Computed values

- hydroxylated hexagonal La2O3(0001), with 10.0 OH per nm², Mo atom (bonded to 2 O and 2 Cl, and to 2 O of the surface) of intact adsorbed MoO2Cl2, coverage 0.83 per nm²: r2SCAN+rVV10 (remark: one of several forms of this termination; the surface is metastable, as it has a lower form; partly dissociated, with a bond stretched by over 18%; a bond of the surface opens) minimum bond distance r_min(Mo–O) 1.71 angstrom, longest Mo-O bond distance 1.73 angstrom, minimum bond distance r_min(Mo–Cl) 2.37 angstrom, longest Mo-Cl bond distance 2.68 angstrom, length of the shortest bond from molybdenum to surface oxygen 1.86 angstrom, longest Mo–O bond length to the surface 2.43 angstrom
- GaN(10-10) slab with each top Ga terminated by a single NH2 and each top N by a single H, Mo atom (bonded to 2 O and 2 Cl, and to 2 N of the surface) of intact adsorbed MoO2Cl2, coverage 1.01 per nm²: r2SCAN+rVV10 minimum bond distance r_min(Mo–O) 1.68 angstrom, longest Mo-O bond distance 1.72 angstrom, minimum bond distance r_min(Mo–Cl) 2.32 angstrom, longest Mo-Cl bond distance 2.56 angstrom, length of the shortest bond from molybdenum to surface nitrogen 2.22 angstrom, longest Mo–N bond length to the surface 2.40 angstrom